DFT results

Ag2PbMnCl6 (R-3), (11-20) surface, 13.3 Å film by DFT-r2SCAN → surface energy 0.22 J/m2
hexagonal AgNi2Co3 (P-6m2, #187) by DFT-PBEsol → transverse speed of sound in a polycrystal 2.850 km/s, elastic Debye temperature 420.9 K